{"formula": "monoclinic zirconium oxide", "sg": "P2_1/c", "case": "defect pair of a N dopant on an O site and a La dopant on a Zr site (N_O–La_Zr), charge -1, spin 1/2, on the O site with 4 Zr at a mean 2.21 Å, about C1 symmetry, nucleus: Zr with 6 O at 2.06 to 2.26 Å and 1 N at 2.28 Å, 2.28 Å from the atom with the most spin", "xc": "HSE06", "remark": "this charge is never the stable one; the isotropic part is numerically unsure by about 3 MHz; the isotropic part lacks core polarization", "⁹¹Zr principal hyperfine coupling constant of smallest magnitude [MHz]": 9.29, "zirconium-91 principal hyperfine coupling (intermediate in magnitude) [MHz]": 9.92, "zirconium-91 principal hyperfine coupling (largest in magnitude) [MHz]": 11.9}